{"compound": "Zr6TeSSe10", "space_group": "P1", "method": "HSE06", "remark": "doubtful: it includes the strain energy of another functional's geometry", "energy relative to the composition-weighted average of Zr3SSe5 and Zr3TeSe5 in their Cm forms [meV per atom]": 1.057}